Simulation summary

[Boltzmann equation in r²SCAN] LiSc2F7 (I-4m2), temperature: 300, grain: 20: mean fractional phonon linewidth at T = 300 K from r²SCAN Boltzmann transport calculations = 17.68 %